Calculated properties

formula, symmetry, case, method, remark, result
Cd3ZnSe4, Amm2, -, HSE06, -, theoretical E_gap 1.55 eV
Cd2Hg4STe5, P3m1, "+1.5% uniaxial strain along [1-100], other dimensions held", PBE0, doubtful, theoretical minimum direct band gap 0.487 eV
Sr2RhZn, R3m, -, r²SCAN+rVV10+SOC, doubtful, average vF 4.254 10⁵ m/s
MgZnRb2F6, Fm-3m, -, vdW-DF3-opt1, doubtful, orientationally averaged effective hole mass (harmonic average) 5.226 m0
PbSnS2, Amm2, -, r²SCAN+rVV10+SOC, -, formation enthalpy -0.58 eV per atom
Ba2MgSeO6, "Fm-3m, no. 225", -, HSE06, -, theoretical E_gap 2.83 eV
RbCsSc2Se4, "P-6m2, no. 187", same cell size and shape as RbCsSc2S4, PBEsol, without LO-TO splitting, ω_max(Γ) 320 cm⁻¹
Ir3In2Al, "P4/mmm, no. 123", +3.6% (001) biaxial strain, PET-OMat-S (machine-learned potential), -, strain energy Es 23.46 meV/atom; mean in-plane stress σ∥ (positive = tensile) 5.557 GPa
Ra2YSbO6, "Immm, no. 71", same cell size and shape as Ra2YBiO6, PBEsol, without LO-TO splitting, ω_max(Γ) 654 cm⁻¹
Zr3S2Se4, "P-3m1, no. 164", -, HSE06+D3(BJ), doubtful: it includes the strain energy of another functional's geometry, formation enthalpy -1.63 eV per atom
Hf3TiRh2, "P4mm, no. 99", -, PBEsol, -, volume per atom 17.4 Å³/atom
Zr2VCr, "R-3m, no. 166", same cell size and shape as Zr2VMo, HSE06, -, net magnetization 0.49 μB/atom
TaNbPt4Al6, "I4/mmm, no. 139", -, HSE06, -, volume per atom 15.2 Å³/atom
Sn3Ge3Se2Te4, "Cm, no. 8", -, rev-vdW-DF2, doubtful: it includes the strain energy of another functional's geometry, formation enthalpy -0.24 eV per atom
SrSn2Te3, "P-3m1, no. 164", -, HSE06, -, theoretical minimum direct band gap 1.069 eV
CoPdP, P4/nmm, -, optB86b-vdW, -, theoretical E_gap 0.00 eV